DFT results

PBEsol ΔSCF on HSE06 geometries gives a Si atom (bonded to 2 O at 1.62 to 1.65 Å and 2 Ge at 2.32 to 2.37 Å; 0.9 Å into the Si0.25Ge0.75 from the interface) in a stack of SiO2/Si0.25Ge0.75(001) stack (unstrained substrate) (remark: atoms' shifts narrowly missed their lab check; one small model of the interface; the alloy is an ordered stand-in; the frozen core made Si's shifts 12% too large in test molecules) a core-level Si 2p binding-energy shift (relative to the mean line inside the Si0.25Ge0.75) of 1.32 eV, an initial-state part of the Si 2p shift (relative to the mean line inside the Si0.25Ge0.75) of 0.63 eV and a final-state (screening) part of the Si 2p shift (relative to the mean line inside the Si0.25Ge0.75) of 0.69 eV.
rev-vdW-DF2 predicts that the reaction Al(hfac)(CH3)* → Al(hfac)* + CH3* on Rh(211) (hfac: hexafluoroacetylacetonate) has a Al-C distance in the transition state (breaking bond) of 2.77 Å, a magnitude of the transition state's imaginary frequency (rigid slab) of 65 cm-1, a net Bader charge on the adsorbate in the transition state of 0.34 e and a zero-point correction to the forward barrier of -0.04 eV.
scalar-relativistic PBE0 predicts that an isolated system of one neutral helium atom and one neutral iridium atom (lowest electronic state found, relative to the separated-atom limit) (remark: not checked against measurements; lacks spin-orbit coupling, which matters here) has an interaction energy (2 Å apart) of 0.323 eV, an interaction energy (2.2 Å apart) of 0.188 eV, an interaction energy (2.4 Å apart) of 0.109 eV, an interaction energy (2.6 Å apart) of 0.061 eV and an interaction energy (2.8 Å apart) of 0.032 eV.
r2SCAN-D4/SMD//B3LYP-D4 gives water-induced Sc–O bond scission in aqueous Sc(OH)F(H2O)-OSc(OH)2(H2O) (a molecular model of Sc2O3) (hydrolytic cleavage in neat water with 3 additional explicit waters) (remark: this method missed its lab check; includes the metal's uptake of water; the metal may hold too few waters; forms with a further bridge, which can be much lower, were left out) a Gibbs energy of the reactant complex relative to the separated reactants (25 °C) of -55.8 kJ/mol, a Gibbs energy of the transition state relative to the separated reactants (Sc-O breaks, 25 °C) of -17.0 kJ/mol and a Gibbs energy of the product complex relative to the separated reactants (25 °C) of -40.8 kJ/mol.
ωB97X-D3(BJ) predicts that the reactant complex of the gas-phase reaction CH3C(O)OH + Si(O)(OSiH3)2 → Si(OH)(OSiH3)2(OC(O)(CH3)) (singlet; second reactant: a molecular model of a silanone, which is an Si=O; surface modeled: silica) has an entropy at 298 K and 1 bar relative to the separated reactants of -183.3 J/(mol K), a H-O distance (additional bond between the two reactants) of 1.50 Å, a H-O Mayer bond order (additional bond between the two reactants) of 0.18 and a total Hirshfeld charge on the first reactant's atoms of 0.32 e.
r2SCAN predicts that a pair made of a N substitutional and an interstitial O atom (N(Si)–O(i)) in silicon (Si) (most stable geometry for each charge state) has a relaxation volume (charge -1, Fermi level at the valence band top) of -9.9 Å³, a relaxation volume (charge -1, Fermi level at the conduction band bottom) of -7.1 Å³, a slope of the formation energy with tensile biaxial strain in the (001) plane (charge -1, Fermi level at the valence band top, minimum over orientations) of 69 meV/%, a slope of the formation energy with tensile biaxial strain in the (001) plane (charge -1, Fermi level at the valence band top, maximum over orientations) of 87 meV/%, a slope of the formation energy with tensile strain under uniaxial stress along [110] (charge -1, Fermi level at the valence band top, minimum over orientations) of -92 meV/% and a slope of the formation energy with tensile strain under uniaxial stress along [110] (charge -1, Fermi level at the valence band top, maximum over orientations) of 160 meV/%.
harmonic transition-state theory on RPBE//rev-vdW-DF2 predicts that the reaction NH3* + Cl* → NH2* + HCl* on Mo(111) (remark: freeing the products takes more than this barrier; a reactant or product has no intact minimum) has a log10 of the forward rate constant in s⁻¹ (200 °C, per site at unit coverages) of -5.2, a log10 of the forward rate constant in s⁻¹ (300 °C, per site at unit coverages) of -2.1 and a log10 of the forward rate constant in s⁻¹ (400 °C, per site at unit coverages) of 0.1.
r2SCAN (VASP) gives the As-on-Ge substitutional defect at the (0001)-plane I3 (T2) SF in germanium (Ge) in P6_3/mmc, hexagonal (charge state +1) (remark: not checked against measurements) a segregation energy (on the site nearest the fault plane, negative if bound) of -0.003 eV.
r2SCAN predicts that the Lomer dislocation in gallium antimonide (GaSb) in F-43m, cubic (Burgers vector 1/2⟨110⟩, line along ⟨110⟩, glide plane (001), core structure: 5/7 ring, dipole array with cores 22 Å apart) (remark: not checked against measurements; the crystal between the cell's cores is strongly sheared) has a prelogarithmic elastic factor of 0.454 eV/Å and an excess volume per unit length (mean of the Ga and Sb cores) of 4.0 Å³/Å.
PBE0-D3(BJ)//ωB97X-D3(BJ) predicts that the gas-phase dissociative electron attachment e⁻ + CF3O → CF3 + O⁻ (parent molecule: trifluoromethoxy radical) (remark: not checked against measurements) has a thermochemical threshold energy at 0 K of 2.80 eV.
ωB97M-V/SMD//B3LYP-D4 gives the reaction of SiF3-OPO(OH)2 (phosphosilicate glass model cluster) with OH⁻ in water to break the Si–O bond (associative attack at 1 molar etchant, with 3 more water molecules included explicitly) (remark: this method missed its lab check; the change with temperature is unreliable) a Gibbs energy barrier at 80 °C (largest rise from the reactants or any minimum reached first) of 28.5 kJ/mol and a log10 of the Eyring rate per bond in s⁻¹ (80 °C, 1 mol/L of etchant) of 8.7.
r2SCAN+rVV10//rev-vdW-DF2 gives adsorbed CH3C(CH3)N on Al-terminated Al3Ta(110) (remark: the same calculation in rev-vdW-DF2 missed its lab check) a formation energy (against CH4(g), NH3(g) and H2(g)) of 2.00 eV.